Calculated properties

4H-silicon carbide, Na_Si defect, 4H polytype, quasi-cubic (k) Si site, neutral, 3 unpaired electrons; r²SCAN + T-matrix (remark: not checked against measurements; leaves out scattering by the defect's spin or reorientation; the change in the bonds probably reaches beyond the atoms calculated); lowest resonance frequency of phonon scattering from scattering phase shifts, sharp and broad resonances alike: 5.0 THz